Calculated properties

[r2SCAN] rhombohedral Na3InCl6 in R-3, No. 148: electron band mass = 0.71 m_e
[PBEsol] orthorhombic SrCdOTe in Cmc2_1, No. 36: electron band mass = 0.18 m_e
[HSE06] monoclinic Cu2HgIn2Se3S2 in Cm, No. 8: electron band mass = 0.09 m_e
[AM05] monoclinic Ca2HfSnO6 in C2/m, No. 12: electron band mass = 0.50 m_e
[r2SCAN] tetragonal YScV2O8 in I-4, No. 82: electron band mass = 2.15 m_e
[r2SCAN] Lu2ScInGaN5 in Imm2: electron band mass = 0.73 m_e
[r2SCAN] rhombohedral CaCdSe2 in R-3m, No. 166: electron band mass = 0.16 m_e
[PBEsol+D3(BJ)] tetragonal Li2TlAlSe4 in I-4, No. 82: electron band mass = 0.26 m_e
[LMBJ] trigonal KMgPCl6 in P312, No. 149: electron band mass = 3.93 m_e
[HSE06] K4H4TeSSe2 in Cm: electron band mass = 0.37 m_e
[PBEsol] hexagonal MgCdSSe in P6_3mc, No. 186: electron band mass = 0.14 m_e
[r2SCAN+D4] BeZn2CdSe4 in P-42m: electron band mass = 0.16 m_e
[HSE06] tetragonal Ca4AsBiO in I4mm, No. 107: electron band mass = 0.26 m_e
[HLE17] Ca2Zn3Se4Te in R3m: electron band mass = 0.24 m_e
[r2SCAN] monoclinic SrPbMgO2ICl in Cm, No. 8: electron band mass = 0.66 m_e
[rVV10] orthorhombic SnAsSe in Pnna, No. 52 (remark: doubtful): electron band mass = 0.30 m_e
[SCAN] Cs2AgCl7 in I4/mmm: electron band mass = 0.58 m_e
[r2SCAN+D3(BJ)-ATM] monoclinic La2Hf2O7 in C2/m, No. 12: electron band mass = 0.52 m_e
[mTASK] Ga3BP4 in R3m: electron band mass = 0.23 m_e
[mBJ] MgZnSe2 in R-3m: electron band mass = 0.28 m_e
[TASK] tetragonal GaAl2P2Sb in I-4m2, No. 119: electron band mass = 0.32 m_e
[PBEsol] Al3GaS6 in P1: electron band mass = 0.36 m_e
[LAK] Cs4AuHCl2 in P2/m: electron band mass = 0.50 m_e
[PBEsol+D3(BJ)] CsLiHgSe2 in I-4m2: electron band mass = 0.14 m_e
[PBEsol] orthorhombic MgPb4Se4S in Immm, No. 71: electron band mass = 0.17 m_e
[r2SCAN+D3(BJ)] cubic Ba4Te3O in Pm-3m, No. 221: electron band mass = 0.39 m_e
[r2SCAN+rVV10] monoclinic Sr2HfZrO6 in Pm, No. 6: electron band mass = 0.54 m_e
[PBEsol] monoclinic BiSO3F in P2_1/m, No. 11: electron band mass = 0.68 m_e
[r2SCAN] Ga7As5Sb2 in I-4m2: electron band mass = 0.04 m_e
[r2SCAN-L] rhombohedral Al5As2Sb3 in R3m, No. 160: electron band mass = 0.13 m_e
[mBJ] tetragonal Ga2SiS in I-42d, No. 122 (remark: doubtful): electron band mass = 0.26 m_e
[HSE03] rhombohedral HgTlAs3O6 in R3, No. 146: electron band mass = 0.88 m_e